Calculations on RbYO2 (space group R-3m) with r2SCAN yield a static permittivity of 14.1.

With r2SCAN, we obtain for Be2Ge2As3P (space group C2) (T = 300 K) a frequency below which heat is carried (50%) of 65 cm-1 and a frequency below which heat is carried (90%) of 117 cm-1.

Calculations on hole-type charge carriers in SmCdGa (space group P-62m) with r2SCAN + SOC (remark: The undoped crystal's own electrons and holes change the coefficient by 10 μV/K or more up to 10²⁰ per cm³ at 300 K, up to 10²¹ at 600 K and up to 10²¹ at 900 K, and the second set's often at heavier doping and lower temperature too. Those values, of which some even have their sign reversed, hang on the overlap, and on giving electrons and holes the same relaxation time. r2SCAN can close a real gap. In the DFT code and without spin-orbit coupling, HSE06 gives these bands no gap) yield a Seebeck coefficient at 600 K (doping 1e+18 per cm³) of -26 μV/K, a Seebeck coefficient at 600 K (doping 1e+19 per cm³) of -26 μV/K, a Seebeck coefficient at 600 K (doping 1e+20 per cm³) of -24 μV/K and a Seebeck coefficient at 600 K (doping 1e+21 per cm³) of 40 μV/K.

With r2SCAN + SOC, we obtain for hole-type charge carriers in RbVO2(SO4)·3H2O (space group P2_1) (remark: The holes are so heavy that they may hop rather than move in bands, which the calculation assumes) a Seebeck coefficient at 300 K (doping 1e+18 per cm³) of 799 μV/K, a Seebeck coefficient at 300 K (doping 1e+19 per cm³) of 601 μV/K, a Seebeck coefficient at 300 K (doping 1e+20 per cm³) of 402 μV/K and a Seebeck coefficient at 300 K (doping 1e+21 per cm³) of 202 μV/K.

With r2SCAN, we obtain for BiF3 (space group Pnma) (T = 300 K) a lattice thermal conductivity of 1.8 W/(m K), an isotopically pure lattice thermal conductivity of 1.8 W/(m K), a lattice thermal conductivity in 100 nm grains of 1.7 W/(m K), a lattice thermal diffusivity of 0.67 mm²/s, an isochoric heat capacity of 2.71 MJ/(m³ K) and a heat capacity weighted anharmonic linewidth percent of frequency of 7.9.

With r2SCAN, we obtain for Sr2CuO4 (space group I4/mmm) a volume of 13.0 Å³ per atom.

With r2SCAN, we obtain for HoBi2O4Cl (space group P4/mmm) a highest polar longitudinal frequency of 555 cm-1.

With r2SCAN, we obtain for TiFeRhGa (space group F-43m) (T = 600 K) a lattice thermal conductivity of 9.5 W/(m K), an isotopically pure lattice thermal conductivity of 9.8 W/(m K), a lattice thermal conductivity in 100 nm grains of 7.6 W/(m K), a lattice thermal diffusivity of 3.1 mm²/s, an isochoric heat capacity of 3.09 MJ/(m³ K) and a heat capacity weighted anharmonic linewidth percent of frequency of 0.73.

Calculations on BiSe2 (space group C2/m) with HSE06 + SOC yield a undoped conductivity over relaxation time (third, 300 K) of 7.4e-05 ×10¹⁸ per Ω m s, a undoped conductivity over relaxation time (third, 600 K) of 0.025 ×10¹⁸ per Ω m s and a undoped conductivity over relaxation time (third, 900 K) of 0.25 ×10¹⁸ per Ω m s.

With r2SCAN and r2SCAN+rVV10, we obtain for Sr2MgP2 (space group Ibam) an electronic permittivity of 6.89, an ionic permittivity of 8.88, a refractive index of 2.62, a birefringence of 0.109, a reflectance below the gap of 0.201 and an electronic polarisability of 20.8 Å³ per formula unit.

Calculations on Ge3Te2Se (space group Pmmn) with r2SCAN + SOC (remark: The undoped crystal's own electrons and holes change the coefficient by 10 μV/K or more up to 10¹⁹ per cm³ at 600 K and up to 10²⁰ at 900 K, and the second set's often at heavier doping and lower temperature too. Those values hang on the gap, and on giving electrons and holes the same relaxation time. r2SCAN usually makes a gap too narrow. HSE06 gives these bands a gap of 0.45 eV) yield a undoped conductivity over relaxation time (300 K) of 0.035 ×10¹⁸ per Ω m s, a undoped conductivity over relaxation time (600 K) of 1.2 ×10¹⁸ per Ω m s and a undoped conductivity over relaxation time (900 K) of 5.5 ×10¹⁸ per Ω m s.

Calculations on CuGa2AsTe2 (space group I-4m2) with r2SCAN + SOC (remark: The undoped crystal's own electrons and holes change the coefficient by 10 μV/K or more up to 10¹⁹ per cm³ at 600 K and up to 10¹⁹ at 900 K, and the second set's often at heavier doping and lower temperature too. Those values, of which some even have their sign reversed, hang on the gap, and on giving electrons and holes the same relaxation time. r2SCAN usually makes a gap too narrow. HSE06 gives these bands a gap of 0.77 eV) yield a undoped Seebeck coefficient with scattering by density of states (300 K) of -474 μV/K, a undoped Seebeck coefficient with scattering by density of states (600 K) of -246 μV/K and a undoped Seebeck coefficient with scattering by density of states (900 K) of -170 μV/K.